Calculated properties

| crystal | symmetry | case | functional | result |
|---|---|---|---|---|
| InS | R3m, rhombohedral | 2D slab, 4L | LDA | electron affinity 5.25 eV |
| Y₂ScInN₄ | R3m, rhombohedral | - | PET-MAD-S 1.6 (machine-learned potential) | compression modulus 166 GPa |